Calculated properties

According to HSE06, orthorhombic K2Ca2I5Br (Amm2) has a highest zone-centre vibration of the computed cell of 192.6 cm⁻¹ and an energy of mixing from KCaBr3 and KCaI3 in the Cmcm structure of -2.057 meV/atom.

According to HSE06, orthorhombic TaNb2Ti2Mo (Cmmm) has a lowest optical phonon at the zone centre (negative if imaginary) of -93.63 cm⁻¹.

According to AK13, RbNaAsH (P3m1) has a hole mass (harmonic mean over directions) of 1.923 m_e.

At the SevenNet-l3i5 (machine-learned potential) level, rhombohedral RbBrF2 (R-3m) (remark: doubtful: it relaxed to a cell whose proportions differ from the given one's by over 8%; without LO-TO splitting) shows a highest zone-center phonon frequency of 365 cm-1.